Calculated properties

crystal; space group; case; method; remark; result
SnIr₂MnSc₂; P3̄m1, no. 164; -; HSE06 hybrid DFT; -; volume 17.3 Å³/atom
Bi₄MgO₈; P1̄, no. 2; +2% biaxial strain parallel to (001); r2SCAN+D3(BJ)-ATM; -; "energy relative to the unstrained cell 6.268 meV/atom; mean in-plane stress, positive in tension 3.229 GPa"
AlAu₃; R3̄m, no. 166; -; DFT-LDA; -; density of states within about 0.2 eV of the Fermi level 0.282 states/eV per atom
Ta₂K₃SbO₉; P3̄m1, no. 164; -; DFT (PBEsol); -; "shear modulus (Hill average) 124.7 GPa; Young's modulus (Hill average) 306.6 GPa; elastic constant C11 346.5 GPa; elastic constant C12 98.07 GPa; elastic constant C13 121.3 GPa"
In2BP3; I-4m2; -1.2% biaxial strain in the (001) plane; PET-OMAD-S (machine-learned potential); -; "mean lattice thermal conductivity at 300 K 13.97 W/(m K); lattice thermal conductivity across the c axis at 300 K 16.70 W/(m K); mean lattice thermal conductivity at 300 K with a single isotope of each element 14.08 W/(m K)"
MgCdVO4; Cm; -; PET-OMat-S (machine-learned potential); without LO-TO splitting; highest zone-center phonon 691 cm-1
HfGe₂SiO₈; I4̄m2, no. 119; -; r2SCAN meta-GGA; -; electron effective mass 0.40 m_e
Rh₉Ta₂Zr; P3̄m1, no. 164; uniaxial strain ε = +2% along [112̄0]; r2SCAN meta-GGA; without LO-TO splitting; highest zone-center phonon 247 cm-1